Simulation summary

compound & symmetry & system & functional & result \\
\hline
Pd$_2$Ni$_2$GeSi$_3$ & Pm & -1.5% equibiaxial strain in (001) & PET-OMat-S (machine-learned potential) & energy relative to the unstrained structure 4.150 meV per atom; avg. in-plane stress (+ = tension) -3.097 GPa \\
WCoSi & Amm2 & ε_[010] = -0.8%, uniaxial & PET-OMAD-S (machine-learned potential) & V/N 12 Å³/atom \\
Gd$_5$CoTl$_3$ & P6$_3$/mcm & - & PBE+U & largest atomic spin magnetic moment 7.050 μ_B \\
IrCuAl & Pmmm & - & DFT-PBEsol & density of states within about 0.2 eV of the Fermi energy 0.715 states/eV per atom \\